First-principles data

Calculations on In2HfBr5Cl (space group I4mm) with r2SCAN+rVV10 yield an electron mass (in the ab plane) of 1.0 m_e and an electron mass (along c) of 6.2 m_e.
Calculations on Li2Mn3GeO8 (space group C2/m) with r2SCAN+U yield an electron mass (at 14° from [10−1]) of 0.79 m_e, an electron mass (at 23° from [101]) of 1.3 m_e and an electron mass (along b) of 1.5 m_e.
Calculations on Ca2PtRhO6 (space group C2/m) with DFT (r2SCAN) yield an electron mass (along b) of 7.4 m_e, an electron mass (along c) of 16 m_e and an electron mass (along a) of 48 m_e.
Calculations on Rb2SnTe2S (space group P-1) with r2SCAN+rVV10 yield an electron mass (at 22° from [01−1]) of 0.47 m_e, an electron mass (at 26° from the normal to the bc plane) of 0.90 m_e and an electron mass (at 9° from [101]) of 1.2 m_e.
With r2SCAN+rVV10, we obtain for C10H10Br6CuN2 (space group P-1) an electron mass (at 27° from [101]) of 49 m_e.
With r2SCAN+rVV10, we obtain for C2H6Br2S (space group P21/c) an electron mass (along c) of 3.3 m_e and an electron mass (along b) of 3.7 m_e.
With r2SCAN+rVV10, we obtain for Pr3CBr5 (space group P-1) an electron mass (at 6° from a) of 0.92 m_e, an electron mass (at 14° from b) of 3.7 m_e and an electron mass (at 9° from the normal to the ab plane) of 16 m_e.
With DFT (r2SCAN), we obtain for Ca2Zn(BO3)2 (space group C2/m) an electron mass (at 6° from c) of 0.37 m_e, an electron mass (along b) of 0.53 m_e and an electron mass (at 6° from the normal to the bc plane) of 0.66 m_e.
With r2SCAN+rVV10, we obtain for CsBa2SnS4Cl (space group I4/mcm) an electron mass (in the ab plane) of 0.84 m_e and an electron mass (along c) of 0.52 m_e.
Calculations on Ge7F16 (space group Cc) with r2SCAN+rVV10 yield an electron mass (along b) of 1.8 m_e, an electron mass (at 20° from the normal to the ab plane) of 2.0 m_e and an electron mass (at 20° from a) of 10 m_e.
Calculations on Sr7H12At2 (space group P-6) with DFT (r2SCAN) yield an electron mass (in the ab plane) of 2.4 m_e and an electron mass (along c) of 1.8 m_e.
With DFT (r2SCAN), we obtain for Cs4KPu3O12 (space group Immm) an electron mass (along c) of 2.8 m_e, an electron mass (along a) of 2.9 m_e and an electron mass (along b) of 3.1 m_e.
Calculations on Rb3K(SeO3)2 (space group P-3m1) with DFT (r2SCAN) yield an electron mass (in the ab plane) of 1.6 m_e and an electron mass (along c) of 2.2 m_e.
With DFT (r2SCAN), we obtain for K2Zr(BO3)2 (space group R-3m) an electron mass (in the ab plane) of 0.99 m_e and an electron mass (along c) of 1.9 m_e.
Calculations on KPb2CrBr8 (space group P2/m) with r2SCAN+U+rVV10 yield an electron mass (along [101]) of 1.2 m_e and an electron mass (at 3° from [10−1]) of 28 m_e.
With r2SCAN+U, we obtain for Ba2MnNbO6 (space group Pnma) an electron mass (along b) of 0.36 m_e, an electron mass (along a) of 6.2 m_e and an electron mass (along c) of 6.7 m_e.